DFT results

Compound & Space group & System & Theory & sum of Cd atomic spin populations [electrons] & sum of O atomic spin populations [electrons] & sum of Si atomic spin populations [electrons] \\
\hline
quartz (SiO$_{2}$) & P3$_{2}$21 & substitutional Cd on the Si site (CdSi), charge -1, spin 1/2, about C1 symmetry & DD-PBE0 on HSE06 geometries & 0.00 & 1.00 & 0.00 \\